Within r2SCAN+rVV10, KPmSe₂ (space group R3̄m, no. 166) is found to have a heat of formation of -2.0 eV/atom.
C₆H₈K₂O₈ (space group P2₁/c, no. 14) was studied in r2SCAN+rVV10 shifted to the HSE06 gap, where its direct optical absorption onset E_onset at 1 μm⁻¹ equals 6.69 eV, its computed optical absorption onset relative to Eg equals 0.04 eV, its direct optical absorption onset E_onset at 10 μm⁻¹ equals 6.73 eV, its α_dir(589 nm) equals 0.00 per μm and its limiting efficiency of a 0.5-micrometre-thick solar cell based on the direct absorption spectrum equals 0.0 %.
Within r2SCAN+rVV10, TlGdAgTe₃ (space group Cmcm, no. 63) is found to have a size of the spin moment per gadolinium atom with spin-orbit interaction included of 7.02 μ_B.
Within r2SCAN+rVV10, Bi₂SbAs (space group R3m, no. 160) is found to have a reflectance at 450 nm of 63 %, a reflectance at 550 nm of 59 %, a reflectance at 633 nm of 54 % and a reflectance at 650 nm of 53 %.
Within r2SCAN+rVV10, C₆H₄O₄N₂·2H₂O (space group P1̄, no. 2) is found to have an average atomic basin volume of carbon from Bader analysis of 7.0 Å^3, an average atomic basin volume of hydrogen from Bader analysis of 2.5 Å^3, an average atomic basin volume of oxygen from Bader analysis of 16.2 Å^3 and an average atomic basin volume of nitrogen from Bader analysis of 13.7 Å^3.
Fe₅Co₆Si (space group Immm, no. 71) was studied in r2SCAN, where its nearest-neighbour bond length d(Co–Si) equals 2.44 Å and its nearest-neighbour bond length d(Fe–Co) equals 2.44 Å.
Ca₃Rh₂Ge₄ (space group C2/m, no. 12) was studied in r2SCAN, where its compression modulus equals 73 GPa.
Within r2SCAN, Ti₂NbRh₃ (space group P4/mmm, no. 123) is found to have a magnitude of CQ(Nb) of 15.8 MHz and a highest nuclear quadrupole resonance frequency of niobium of 2.63 MHz.